r2SCAN predicts that Na3BO3 (P63/m) has a density of 2.51 g/cm³, an energy above competing phases of 30 meV/atom and a cohesive energy of 4.68 eV/atom. the study of adsorption in HSE06 (starting from r2SCAN's structures) predicts that the (01-12) surface of delafossite CuInO2 (R-3m) has an adsorption energy of CO by HSE06 of -0.20 eV. r2SCAN+rVV10 gives gamma-GeSe (P63mc) a density of 5.31 g/cm³, an energy above competing phases of -17 meV/atom and a cohesive energy of 3.62 eV/atom. As measured, GeSe (Pnma) has a cohesive energy of 642 kJ/mol (heats of formation). As measured, GeSe (orthorhombic, Pnma) has a density of 5.52 g/cm³. r2SCAN gives Ba2Sc2O5 (Ima2, no. 46) a formation energy of -3.41 eV/atom.